First-principles data

formula & system & method & remark & activation barrier from the adsorbed state [eV] & transition-state level, with the zero of energy at the separated reactants [eV] \\
\hline
pristine Ru(0001) & reaction C6H9* + H2O → hexyne + OH* at a full inhibitor layer of 3-hexyne (bound by hexyne → C6H9* + ½ H2; 3.2 per nm²), A = 1.57 nm² per cell & r2SCAN+rVV10 & this method missed its lab check on layers' densities and losses; a higher saddle may lie on the way & 0.86 & 0.47 \\